antifluorite K2Te (sheared by +4.5% between the [001] and [110] axes) was studied in GW (G₀W₀@PBE), where its computed lowest direct bandgap equals 3.980 eV.

Within RPBE, a 2D form of Pt3SnS2Se6 (uniaxially strained by +1.6% along a shortest lattice vector, transverse dimensions unchanged) is found to have a computed lowest direct bandgap of 1.285 eV.

Within DFT (r2SCAN), monoclinic PtSnZr2S8 [C2/m, monoclinic] (+2.4% equibiaxial strain in (100), other strain components zero) is found to have a computed lowest direct bandgap of 0.887 eV.

Within HSE06@PBE, SrMgHfZrO6 [Pmm2] (at 8 GPa) is found to have a computed lowest direct bandgap of 4.813 eV.

Within PBE0, orthorhombic HgMgSeTe [Pmm2, orthorhombic] is found to have a computed lowest direct bandgap of 1.742 eV.

Within DFT-PBE, tetragonal Sr6CN2Te [P4/mmm, tetragonal] (P = 6 GPa) (remark: doubtful: the gap is so narrow that the bands may be crossed or inverted) is found to have a computed lowest direct bandgap of 0.104 eV.

Within GW (G₀W₀@PBEsol), trigonal TiAsCl [P3m1, trigonal] ((0001) in-plane biaxial strain of -0.5%) is found to have a computed lowest direct bandgap of 1.124 eV.

Within PBE0@PBE, trigonal Bi3Te2Se [P3m1, trigonal] (remark: doubtful: the step to a band edge, which was taken from another method's bands, may not hold here) is found to have a computed lowest direct bandgap of 0.815 eV.

MgZn7O8 [Amm2] was studied in hybrid DFT (HSE06), where its computed lowest direct bandgap equals 2.664 eV.

orthorhombic MoW2O9 [Cmmm, orthorhombic] ((001) in-plane biaxial strain of -4.5%) was studied in HSE06@PBE, where its computed lowest direct bandgap equals 2.806 eV.

monoclinic Al2Ga2As3Sb [Pm, monoclinic] (constrained to the Ga2Al2P3Sb lattice) was studied in hybrid DFT (HSE06), where its computed lowest direct bandgap equals 1.363 eV.

Within PBE+D3(BJ), GeSiO4 [C2] (at 6 GPa) is found to have a computed lowest direct bandgap of 4.336 eV.